Task: estimate the HSE06+rVV10 on r²SCAN+rVV10 geometries result for one Sn atom on a free-standing graphene membrane from which one C atom has been removed (remark: not checked against measurements).
Answer: penetration barrier through the sheet from the landing site 4.13 eV